First-principles data

ruthenium in P6_3/mmc, bound vacancy–phosphorus pair, P coordinated by 12 Ru by r²SCAN+rVV10 on rescaled r²SCAN geometries (remark: not checked against measurements; the small cell strains the interstitial, raising its energy) => binding energy Eb between the vacancy and the P interstitial (zero-point vibrations omitted, positive if binding is favourable) 6.12 eV, trapping energy of interstitial phosphorus at the vacancy (positive if trapping is favourable, including r2SCAN zero-point energy) 6.19 eV
tungsten in Im-3m, bound vacancy–phosphorus pair, P coordinated by 14 W by r²SCAN+rVV10 on rescaled r²SCAN geometries (remark: not checked against measurements) => binding energy Eb between the vacancy and the P interstitial (zero-point vibrations omitted, positive if binding is favourable) 8.21 eV, trapping energy of interstitial phosphorus at the vacancy (positive if trapping is favourable, including r2SCAN zero-point energy) 8.28 eV
copper dialuminide in I4/mcm, phosphorus trapped by the copper vacancy, P coordinated by 2 Cu and 8 Al by r2SCAN (remark: not checked against measurements) => binding energy Eb between the vacancy and the P interstitial (zero-point vibrations omitted, positive if binding is favourable) 1.21 eV, E_bind(P_i–vacancy) incl. ZPE (attraction positive) 1.23 eV
rhodium in Fm-3m, bound vacancy–phosphorus pair, P coordinated by 12 Rh by r²SCAN+rVV10 on rescaled r²SCAN geometries (remark: not checked against measurements; it has a very soft mode at the vacancy, so its vibrations are rough) => trapping energy of interstitial phosphorus at the vacancy (positive if trapping is favourable, including r2SCAN zero-point energy) 3.27 eV
titanium aluminide in P4/mmm, phosphorus trapped by the aluminum vacancy, P coordinated by 8 Ti and 4 Al by r2SCAN (remark: not checked against measurements; run without spin, though r2SCAN would give the crystal moments) => binding energy Eb between the vacancy and the P interstitial (zero-point vibrations omitted, positive if binding is favourable) 4.50 eV, E_bind(P_i–vacancy) incl. ZPE (attraction positive) 4.55 eV
nickel monoaluminide in Pm-3m, phosphorus trapped by the aluminum vacancy, P coordinated by 8 Ni and 6 Al by r2SCAN (remark: not checked against measurements; the lone vacancy reconstructs, with one Ni atom moved from its own site to a site of Al) => binding energy Eb between the vacancy and the P interstitial (zero-point vibrations omitted, positive if binding is favourable) 5.42 eV, E_bind(P_i–vacancy) incl. ZPE (attraction positive) 5.45 eV